{"formula": "Co₃Pt₂Cu₂", "sg": "#12", "xc": "HSE03", "calculated band-gap energy [eV]": 0.00}
{"formula": "C₉H₅N", "sg": "#2", "case": "biaxially strained by +1.5% in the (010) plane", "xc": "SCC-DFTB+LJ (tight binding)", "remark": "doubtful: the cell may not be fully relaxed", "calculated band-gap energy [eV]": 3.72}